First-principles data

The (110) surface plane of tetragonal AlInN2 [I-42d] (d_slab = 6.6 Å) was studied in DFT (PBE), where its electron affinity equals 4.22 eV.
The (100) surface plane of tetragonal GeSc2Te4 [I-4m2] (d_slab = 8.9 Å) was studied in DFT (PBE), where its electron affinity equals 4.16 eV.
Within HSE06@PBE, a 2D slab of monoclinic HfSeS [Cm] (number of layers: 2) is found to have an electron affinity of 4.65 eV.
Within DFT (PBEsol), the (11-20) surface plane of rhombohedral GaIn4As5 [R3m] (d_slab = 8.5 Å) is found to have an electron affinity of 4.04 eV.
The (100) surface plane of monoclinic Ge6Si [C2/m] (H-capped slab of thickness 16.3 Å) was studied in DFT (PBEsol), where its electron affinity equals 3.91 eV.
Within DFT (PBEsol), the (100) surface plane of tetragonal In5As4Sb [I-4m2] (d_slab = 4.4 Å) is found to have an electron affinity of 3.74 eV.
The (100) surface of GeSiO4 [Cmmm] (6.1 Å film) was studied in DFT (PBE), where its electron affinity equals 5.06 eV.
Within r2SCAN meta-GGA, a 2D slab of monoclinic ZrHf2S6 [C2/m] (number of layers: 2) is found to have an electron affinity of 5.26 eV.